DFT results

YSc2In3Se6 in C2/m was studied in DFT-r2SCAN, where its calculated maximum gap around the Fermi energy equals 0.573 eV and its calculated HOMO-LUMO energy gap ΔEHL equals 0.573 eV. Within MACE-MPA-0 (machine-learned potential), LuScO2 in R-3m is found to have a bulk modulus B of 113 GPa. The (100) face of hafnium oxide (HfO2) in Pmn21 (film 8.5 angstroms in thickness) was studied in DFT-PBEsol, where its valence band maximum below the vacuum level equals 5.2 eV. Within DFT-PBEsol, CrMnIrSi in F-43m (remark: doubtful) is found to have a wavenumber of the lowest-lying optical phonon at the Brillouin zone centre (negative if imaginary) of 232.2 cm-1.